Compound	System	Theory	Remark	Reactive adsorption energy from the gas (negative if exothermic) [eV]
adsorption structure of SiF$_{4}$ on bare, non-hydroxylated β-Si$_{3}$N$_{4}$(0001)	coverage 0.67 per nm², reacted: split into SiF3 (on N and Si) and F (on Si), 1 Si-F bond opened	ωB97M-V//r²SCAN+rVV10	not checked against measurements; the surface is metastable, as it has a lower form; other products may be lower	-4.14
EtSH adsorbed on bare α-Al2O3(1-102)	coverage 0.82 per nm², reacted: split into C2H5S (on Al) and H (on O), 1 S-H bond opened	rev-vdW-DF2//r²SCAN+rVV10	not checked against measurements; other products may be lower	-1.39